Q: What does PBE0-D3(BJ)/SMD//B3LYP-D4 give for the aqueous cleavage of the Ge-Ge bond of Ge(OH)-Ge at a corner of a ten-atom cage cut from germanium and capped with H, as on a (111) face (a cluster model of germanium) by HF (1 M etchant, 3 more waters treated explicitly, associative channel) (remark: this method missed its lab check; no saddle was found, so a constrained structure stands in for it)?
A: The Gibbs free energy ΔG at 25 °C of the second transition state, in which the Ge–Ge bond breaks, referenced to infinitely separated reactants is 136.0 kJ/mol.

Task: estimate the LC-ωPBE-D3(BJ)/SMD//B3LYP-D4 result for the cleavage of the Si–O bond by HF in water for the Si(OH)₃-OSi(OH)₃ cluster model of SiO₂ (1 M etchant, 2 more waters treated explicitly, associative channel) (remark: this method missed its lab check; in ωB97M-V/SMD it lies below a neighboring minimum, so is no barrier from that side).
Answer: ΔG of TS2 vs. separated reactants (H transfer, 25 °C) 41.2 kJ/mol

Q: What does r²SCAN-D4/SMD//B3LYP-D4 give for the aqueous cleavage of the Si-N bond of Si(CH3)3-NHSiH3 (a cluster model of SiCN) by F⁻ with NH4⁺ (3 further explicit waters, etchant at 1 mol/L, its parts already together, associative path) (remark: this method missed its lab check; in ωB97M-V/SMD it lies below a neighboring minimum, so is no barrier from that side)?
A: The Gibbs free energy of TS2 (Si–N bond cleavage) relative to the separated reactants at 25 °C is 41.6 kJ/mol.

Q: What does r²SCAN-D4/SMD//B3LYP-D4 give for the cleavage of the Ta–O bond by HF in water for the TaO(OH)₂-OTaO(OH)₂ cluster model of Ta₂O₅ (2 additional explicit H₂O, etchant at 1 mol L⁻¹, path starting with binding of the new group at the metal center) (remark: this method missed its lab check; the vibrations don't confirm a saddle; includes the metal's uptake of water; the metal may hold too few waters; forms with a further bridge, which can be much lower, were left out)?
A: The Gibbs free energy of TS2 (Ta–O bond cleavage) relative to the separated reactants at 25 °C is -34.0 kJ/mol.

Q: What does ωB97M-V/C-PCM//B3LYP-D4 give for the aqueous cleavage of the Ge-Ge bond of Ge(GeH3)(OH)2-GeH3 (a cluster model of germanium) by HF (2 further explicit waters, etchant at 1 mol/L, direct path with no adduct) (remark: this method missed its lab check; in ωB97M-V/SMD it lies below a neighboring minimum, so is no barrier from that side)?
A: The ΔG of TS2 vs. separated reactants (H transfer, 25 °C) is 132.6 kJ/mol.

Q: What does ωB97M-V/C-PCM//B3LYP-D4 give for the aqueous cleavage of the Si-Br bond of SiH3-Br by F⁻ (3 further explicit waters, etchant at 1 mol/L, associative path) (remark: this method missed its lab check; no saddle was found, so a constrained structure stands in for it)?
A: The Gibbs free energy of TS2 (Si–Br bond cleavage) relative to the separated reactants at 25 °C is -54.8 kJ/mol.

Task: estimate the r²SCAN-D4/SMD//B3LYP-D4 result for the reaction of the NH₂O⁻ anion with Si(GeH₃)₃–GeH₃ (model compound for SiGe) that cleaves the Si–Ge linkage in water (1 M etchant, 3 more waters treated explicitly, associative channel) (remark: this method missed its lab check; no saddle was found, so a constrained structure stands in for it).
Answer: Gibbs free energy of TS2 (Si–Ge bond cleavage) relative to the separated reactants at 25 °C 50.6 kJ/mol

Task: estimate the LC-ωPBE-D3(BJ)/SMD//B3LYP-D4 result for the aqueous cleavage of the Si-C bond of SiH-CH2 at a corner of the cage Si4(CH2)6, whose other corners bear H (a cluster model of SiC) by acid hydrolysis with H3O⁺ (explicit solvation by 3 extra waters, 1 molar etchant, dissociative channel) (remark: this method missed its lab check; in ωB97M-V/SMD it lies below a neighboring minimum, so is no barrier from that side; probably too high, as the hydronium must stay beside the bond).
Answer: Gibbs energy of the second transition state relative to the separated reactants (Si-C breaks, 25 °C) 169.4 kJ/mol

Task: estimate the ωB97M-V/C-PCM//B3LYP-D4 result for the reaction of the H₂F₃⁻ anion with SiF₃–OSiH₃ (model compound for SiO₂) that cleaves the Si–O linkage in water (1 M etchant, 3 more waters treated explicitly, associative channel) (remark: this method missed its lab check).
Answer: Gibbs free energy of TS2 (Si–F bond formation and 4 H transfers) relative to the separated reactants at 25 °C 17.8 kJ/mol, second-intermediate free energy referenced to the free reactants (adduct, 25 °C) -30.0 kJ/mol and ΔG(separated reactants → Si-O cleavage TS3) at 25 °C -7.9 kJ/mol

Q: What does ωB97M-V/C-PCM//B3LYP-D4 give for the aqueous cleavage of the Si-O bond of Si(OH)F2-OH by HF (3 further explicit waters, etchant at 1 mol/L, associative path) (remark: this method missed its lab check; in ωB97M-V/SMD it lies below a neighboring minimum, so is no barrier from that side)?
A: The ΔG of TS2 vs. separated reactants (H transfer, 25 °C) is 19.1 kJ/mol.

Q: What does ωB97M-V/SMD//B3LYP-D4 give for the Si-Si bond-breaking attack of HF₂⁻(aq) on the SiH₂(SiH₃)-SiH₃ cluster model of silicon (1 M etchant, 6 more waters treated explicitly, associative channel) (remark: this method missed its lab check; no saddle was found, so a constrained structure stands in for it)?
A: The G_rel(TS2) for Si-Si scission and H transfer (T = 25 °C, isolated reactants = 0) is 109.1 kJ/mol and the TS3 free energy relative to the reactants at infinite separation (Si-F bond-forming step with H transfer, T = 25 °C) is 111.5 kJ/mol.

Q: What does PBE0-D3(BJ)/SMD//B3LYP-D4 give for the aqueous cleavage of the Mo-O bond of MoO2(OH)-OMoO2OH (a cluster model of MoO3) by HF (1 further explicit water, etchant at 1 mol/L, a path on which the metal first binds the new group) (remark: this method missed its lab check; no saddle was found, so a constrained structure stands in for it; includes the metal's uptake of water; the metal may hold too few waters; forms with a further bridge, which can be much lower, were left out)?
A: The Gibbs free energy of TS2 (Mo–O bond cleavage) relative to the separated reactants at 25 °C is 27.5 kJ/mol.

Task: estimate the ωB97M-V/SMD//B3LYP-D4 result for the cleavage of the Sn–O bond by H₃PO₄ in water for the Sn(OH)-OSnOH cluster model of SnO (3 additional explicit H₂O, etchant at 1 mol L⁻¹, path starting with binding of the new group at the metal center) (remark: this method missed its lab check; no saddle was found, so a constrained structure stands in for it; includes the metal's uptake of water; the metal may hold too few waters; forms with a further bridge, which can be much lower, were left out).
Answer: Gibbs free energy of TS2 (Sn–O bond cleavage) relative to the separated reactants at 25 °C -94.7 kJ/mol

Q: What does ωB97M-V/C-PCM//B3LYP-D4 give for the attack of OH⁻(aq) that breaks the Ge–O bond of GeF₃-OSi(OH)₃ (a cluster representing germanium silicate) (1 M etchant, 3 more waters treated explicitly, associative channel) (remark: this method missed its lab check; in ωB97M-V/SMD it lies below a neighboring minimum, so is no barrier from that side)?
A: The TS2 free energy vs. free reactants (2 H transfers, 25 °C) is -75.6 kJ/mol, the ΔG(TS4) vs. separated reactants (2 H transfers, 25 °C) is -102.1 kJ/mol and the Gibbs free energy of TS5 (H transfer) relative to the separated reactants at 25 °C is -108.7 kJ/mol.

Q: What does ωB97M-V/SMD//B3LYP-D4 give for the breaking of the Si-N bond by OH⁻(aq) in SiN_x modeled as the cluster Si(OH)₃-NHSiF₃ (1 M etchant, 3 more waters treated explicitly, associative channel) (remark: this method missed its lab check; no saddle was found, so a constrained structure stands in for it)?
A: The Gibbs free energy of TS2 (Si–N bond cleavage) relative to the separated reactants at 25 °C is 34.6 kJ/mol.

Q: What does ωB97M-V/SMD//B3LYP-D4 give for the aqueous oxidation of the Si-Si bond of SiF3-SiH2PH2 (a cluster model of phosphorus-doped silicon) by H2O2 (3 more waters included explicitly, 1 mol dm⁻³ etchant, oxidation proceeds stepwise) (remark: this method missed its lab check; in ωB97M-V/SMD it lies below a neighboring minimum, so is no barrier from that side)?
A: The ΔG of TS2 vs. separated reactants (H transfer, 25 °C) is 31.3 kJ/mol.

Q: What does ωB97M-V/C-PCM//B3LYP-D4 give for Si-C bond oxidation by H₂O₂(aq) (low-k organosilicate, cluster model Si(OH)₂F-CH₃) (3 more waters included explicitly, 1 mol dm⁻³ etchant, oxidation proceeds stepwise) (remark: this method missed its lab check; probably too high, as this functional overestimates saddles with a long O-O bond)?
A: The Gibbs energy of the second transition state relative to the separated reactants (C-O forms, Si-C breaks and O-O breaks, 25 °C) is 157.3 kJ/mol.

Q: What does ωB97M-V/C-PCM//B3LYP-D4 give for the aqueous cleavage of the Hf-N bond of Hf(NH2)3-NHHf(NH2)3 (a cluster model of a nitrogen-rich nitride of Hf) by HF2⁻ (3 additional explicit H₂O, etchant at 1 mol L⁻¹, path starting with binding of the new group at the metal center) (remark: this method missed its lab check; includes the metal's uptake of water; the metal may hold too few waters; forms with a further bridge, which can be much lower, were left out)?
A: The ΔG of TS2 vs. separated reactants (H transfer, 25 °C) is -369.4 kJ/mol, the relative free energy of the bond-intact second intermediate bearing a new non-aqua ligand on the metal (25 °C, sum of isolated reactants set to zero) is -366.1 kJ/mol and the Gibbs energy of the third activated complex (Hf-F bond forming) minus the summed Gibbs energies of the individual reactants at 25 °C is -334.4 kJ/mol.

Q: What does PBE0-D3(BJ)/SMD//B3LYP-D4 give for HF/H₃PO₄-induced Si–N scission in Si(CH₃)(NH₂)₂-NHSiH₃ (a cluster mimicking SiCN) in aqueous medium (associative mechanism, 3 additional explicit waters, preformed etchant complex at 1 mol/L) (remark: this method missed its lab check; in ωB97M-V/SMD it lies below a neighboring minimum, so is no barrier from that side)?
A: The ΔG of TS2 vs. separated reactants (H transfer, 25 °C) is -49.3 kJ/mol.

Q: What does ωB97M-V/SMD//B3LYP-D4 give for the aqueous oxidation of the Si-C bond of Si(OSiH₃)(OH)₂-CH₃ (a cluster model of a low-k organosilicate) by peracetic acid (3 more waters included explicitly, 1 mol dm⁻³ etchant, oxidation proceeds stepwise) (remark: this method missed its lab check; probably too high, as this functional overestimates saddles with a long O-O bond)?
A: The Gibbs energy of the second transition state relative to the separated reactants (C-O forms, Si-C breaks, O-O breaks and 3 H transfers, 25 °C) is 161.4 kJ/mol.

Task: estimate the r²SCAN-D4/SMD//B3LYP-D4 result for Si-C bond breaking by acid hydrolysis (H₃O⁺, aqueous) in the Si(CH₃)(OH)₂-CH₃ cluster model of a low-dielectric-constant organosilicate (explicit solvation by 3 extra waters, 1 molar etchant, dissociative channel) (remark: this method missed its lab check; no saddle was found, so a constrained structure stands in for it; probably too high, as the hydronium must stay beside the bond).
Answer: ΔG(separated reactants → transition state 2) for forming the Si–O bond at 25 °C 104.1 kJ/mol

Q: What does ωB97M-V/SMD//B3LYP-D4 give for the reaction in water in which HO₂⁻ retains its O–O bond while cleaving the Sn–O bond of a Sn(OH)₃-OSn(OH)₃ cluster used to model SnO₂ (3 additional explicit H₂O, etchant at 1 mol L⁻¹, path starting with binding of the new group at the metal center) (remark: this method missed its lab check; in ωB97M-V/SMD it lies below a neighboring minimum, so is no barrier from that side; includes the metal's uptake of water; the metal may hold too few waters; forms with a further bridge, which can be much lower, were left out)?
A: The ΔG of TS2 vs. separated reactants (H transfer, 25 °C) is -150.2 kJ/mol.